Simulation summary

When InGa5Sb3BiAs2 (Pm) is calculated with BEEF-vdW (remark: doubtful: it includes the strain energy of another functional's geometry), the energy of mixing from InGa5Sb3As3 and InGa5Sb3Bi3 in the Pmm2 structure is 6.899 meV/atom.